Computed values

compound & space group & system & method & result \\
\hline
Ag & Fm-3m & -1% biaxial strain in the (001) plane & WC & basal-plane resistivity scaling figure of merit (ρ$_{0λ}$) 8.448 10⁻¹⁶ Ω m²; c-axis resistivity–mean free path product 8.416 10⁻¹⁶ Ω m²; E(ε) − E(0) 0.830 meV atom⁻¹; mean biaxial stress (tension positive) -0.640 GPa \\
TiAl3-type Ga$_{3}$Nb & - & ε$_{biax}$ = +0.75% in the (001) plane & PBEsol & basal-plane resistivity scaling figure of merit (ρ$_{0λ}$) 51.36 10⁻¹⁶ Ω m²; c-axis resistivity–mean free path product 36.04 10⁻¹⁶ Ω m²; E(ε) − E(0) 1.822 meV atom⁻¹; mean biaxial stress (tension positive) 2.451 GPa \\
B2 CoAl & Pm-3m & -1.6% biaxial strain in the (001) plane & r²SCAN & basal-plane resistivity scaling figure of merit (ρ$_{0λ}$) 22.31 10⁻¹⁶ Ω m²; c-axis resistivity–mean free path product 15.02 10⁻¹⁶ Ω m²; E(ε) − E(0) 7.007 meV atom⁻¹; mean biaxial stress (tension positive) -5.939 GPa \\
lithium & Im$\bar{3}$m & ε$_{biax}$ = -1.5% in the (111) plane & PBE & basal-plane resistivity scaling figure of merit (ρ$_{0λ}$) 9.242 10⁻¹⁶ Ω m²; c-axis resistivity–mean free path product 9.352 10⁻¹⁶ Ω m² \\
HfN$_{3}$TiZr & I4mm & - & PBEsol & basal-plane resistivity scaling figure of merit (ρ$_{0λ}$) 6.332 10⁻¹⁶ Ω m²; c-axis resistivity–mean free path product 16.64 10⁻¹⁶ Ω m²; Poisson's ratio ν$_{H}$ in the Hill approximation 0.245; longitudinal sound speed in the polycrystalline material 7.396 km s⁻¹; isotropic aggregate V$_{S}$ 4.298 km s⁻¹; Debye temperature from elastic constants 639.0 K \\
Cu & Fm-3m & +1% uniaxial strain along [111] & LDA (VWN) & basal-plane resistivity scaling figure of merit (ρ$_{0λ}$) 6.531 10⁻¹⁶ Ω m²; c-axis resistivity–mean free path product 6.566 10⁻¹⁶ Ω m² \\
tetragonal diplatinum silicide & - & ε$_{biax}$ = +0.5% in the (001) plane & PBEsol & basal-plane resistivity scaling figure of merit (ρ$_{0λ}$) 16.98 10⁻¹⁶ Ω m²; c-axis resistivity–mean free path product 6.127 10⁻¹⁶ Ω m²; E(ε) − E(0) 0.872 meV atom⁻¹; mean biaxial stress (tension positive) 1.711 GPa \\
B2 AuZn & - & +0.5% [111] uniaxial strain & PBE & basal-plane resistivity scaling figure of merit (ρ$_{0λ}$) 8.498 10⁻¹⁶ Ω m²; c-axis resistivity–mean free path product 8.150 10⁻¹⁶ Ω m²; E(ε) − E(0) 0.239 meV atom⁻¹; uniaxial stress σ (positive in tension) 0.888 GPa \\